{"formula": "orthorhombic Cu2GeSe3", "sg": "Imm2", "case": "As substituting for Se (As_Se) (next to 3 Cu and 1 Ge), 1 in every 15 substituted", "xc": "r²SCAN", "lattice constant a [Å]": 3.946, "lattice parameter b [Å]": 11.75, "cell parameter along the c axis [Å]": 5.570, "average distance from the impurity site to the 4 nearest atoms [Å]": 2.338, "volumetric strain based on volume per atom [%]": -0.235}